Calculated properties

With r2SCAN meta-GGA, we obtain for Yb5Sn3 (space group P63/mcm) a volume of 30.1 Å³/atom.

With r2SCAN meta-GGA, we obtain for Cu3Sn(PO4)4 (space group Pm) a volume of 12.4 Å³/atom.

With r2SCAN meta-GGA, we obtain for Ag3CuSe3 (space group C2/m) a volume of 20.8 Å³/atom.

Calculations on Au2Te3Se (space group P-1) with r2SCAN+rVV10 yield a volume of 25.4 Å³/atom.